Simulation summary

An O atom (bonded to 2 In and 1 Ga at 1.86 to 2.16 Å) in amorphous InGaZnO4 of low density (4.75 g/cm³) (defect-free, quenched sample 8) was studied in DFT (r2SCAN) (remark: such values missed their lab check; a learned potential made the glass), where its ¹⁷O QCC (C_Q) equals 4.77 MHz and its EFG asymmetry parameter η equals 0.68. The reaction O-H* + Ru(chd)(CO)3 → O-Ru(CO)3(chd·H)* (Ru(chd)(CO)3 = tricarbonyl(1,3-cyclohexadiene)ruthenium) at a full inhibitor layer of (dimethylamino)trimethylsilane (bound by SiMe3(NMe2) + H* → SiC3H9* + C2H7N; 2.8 per nm²), less one molecule per cell, on non-crystalline SiO2 with 4.1 surface OH groups per square nanometer (lateral cell area 1.45 nm², under 10 Pa of gas) was studied in transition-state theory on optB88-vdW//r2SCAN+rVV10 (remark: not checked against measurements; one patch of a glass that a learned potential made; the product can fall back, so it assumes a further step that takes 1 s; the slab has a lower form; with estimated vibrations), where its log10(net TOF / s⁻¹) at 150 °C, without competing reactions equals -14.2, its log10(net TOF / s⁻¹) at 250 °C, without competing reactions equals -14.0 and its log10(net TOF / s⁻¹) at 350 °C, without competing reactions equals -14.2.